Calculated properties

PtNaCs2H5 [P4/mmm] | r2SCAN+rVV10 | volume per atom 18.4 Å^3/atom
LiAs2PO7 [P2_1] | DD-r2SCANH with spin-orbit coupling | DD-r2SCANH minimum direct gap minus fundamental gap 0.17 eV